Calculated properties

Al<sub>2</sub>Si<sub>2</sub>S<sub>3</sub>O<sub>3</sub> (space group No. 1) was studied in PBEsol, where its formation enthalpy equals -1.70 eV atom⁻¹.